SrSnTe₂ [P4/mmm] by r²SCAN+rVV10 → enthalpy of formation -1.1 eV atom⁻¹
Ag₂HgSnTeS₃ [Cm] by r²SCAN+rVV10 → V/N 26 A^3/atom
In₂Se₂S [C2/m] by r²SCAN+rVV10 and r²SCAN → centre of the most intense infrared absorption band 295 cm-1, integrated IR intensity (strongest peak) 363 km/mol, summed IR intensity ΣI_IR 1392 km/mol, maximum polar LO phonon wavenumber 331 cm-1
CaHAsO4·2H2O [Cc], holes by HSE06 with spin–orbit coupling (remark: The holes are so heavy that they may hop rather than move in bands, which the calculation assumes) → thermopower S with 1e+18 carriers/cm³ at 300 K 764 uV/K, thermopower S with 1e+19 carriers/cm³ at 300 K 565 uV/K, thermopower S with 1e+20 carriers/cm³ at 300 K 367 uV/K, thermopower S with 1e+21 carriers/cm³ at 300 K 167 uV/K
WGe2 [Pnma], at 600 K by r2SCAN meta-GGA (remark: metallic, and in good metals electrons carry most of the heat; by r2SCAN, their part is 20 W/(m K) at 300 K; the lattice part leaves out scattering by electrons, so may be too high) → intragrain lattice thermal conductivity along a for a grain size of 100 nm 5.0 W m-1 K-1, κL ∥ b (within one 100 nm grain) 7.5 W m-1 K-1, lattice thermal conductivity along the c axis within a single 100 nm grain 6.0 W m-1 K-1
CuPt-ordered InGaAs₂ by r²SCAN+rVV10 → theoretical lowest direct bandgap 0.16 eV; vs lab value: Ga0.5In0.5As (alloy, F-43m): band gap 0.72 eV (polycrystal, 300 K, direct, n = 5e16 to 2.5e18 cm-3, photoconductivity)
InAlF₄ [C2/c] by HSE06 hybrid DFT → electronic contribution to the dielectric constant 3.18, n 1.78, Δn 0.277, sub-bandgap reflectance 0.079, electronic polarizability 8.08 Å³ per formula unit
1T-HfSe2 [P-3m1], holes by PBEsol on HSE06 bands with spin–orbit coupling → DOS effective mass including valley degeneracy at 300 K 0.53 m_0, 300 K effective density of states of the band 0.98 ×10¹⁹ per cm³, modelled thermoelectric power at 1 × 10¹⁸ carriers/cm³ and 300 K 400 uV/K, modelled peak thermoelectric power factor at 300 K 6.6 μW/(cm K²), electronic contribution to the dielectric constant 10.4, static dielectric constant ε0 46.5